{"compound": "reaction Ir(EtCp)(cod)* → Ir(EtCp)* + cod* on Ir(211)", "system": "cod: 1,5-cyclooctadiene", "method": "optB88-vdW//rev-vdW-DF2", "remark": "this method puts whole depositions too far uphill", "ΔE_rxn (species adsorbed separately) [eV]": -1.65}
{"compound": "the reaction CCHCH(C)O* → CCHCHO* + C* on Ru(0001)", "method": "r2SCAN+rVV10//rev-vdW-DF2", "remark": "not checked against measurements", "ΔE_rxn (species adsorbed separately) [eV]": -0.82}
{"compound": "Si(100) (2×1) reconstructed surface with every dimer atom capped by one H", "system": "reaction Si(nPr)(OMe)3 → Si(nPr)(OMe)2* + OMe* (opening one of the surface's Si-Si bonds; Si(nPr)(OMe)3 = trimethoxy(propyl)silane), simulation cell cross-section 1.18 nm²", "method": "HSE06-D3(BJ)//r2SCAN+rVV10", "remark": "not checked against measurements", "energy of the adsorbed products relative to the separated reactants [eV]": -0.10}
{"compound": "amorphous SnO2", "system": "reaction Sn-O + HF → Sn-F + H-O of one molecule with one Sn-O bond, at one 2.25 Å bond picked as typical, with the attacked Sn bonded to 6 O, and the leaving O to 3 Sn at angles of 106° and 118° to the bond", "method": "PBE0-D3(BJ) on r2SCAN+rVV10 geometries", "remark": "the same calculation in r2SCAN+rVV10 missed its lab check on reaction energies; a learned potential made the glass; other bonds change too; the search is unsure in glasses with a metal; the molecule splits at another bond first", "reaction energy ΔE referenced to the isolated molecule and the bare glass, negative if favorable [eV]": 0.49}